tetragonal Hf4Ru5Li (P4/mmm), with the lattice vectors of Hf4Ru5Zn
functional: vdW-DF3-opt1
remark: doubtful: the average over energy may be far from the value at the Fermi level itself, and can even change the other way
density of electronic states g(E) within roughly 0.2 eV on either side of the Fermi level: 0.624 states/eV per atom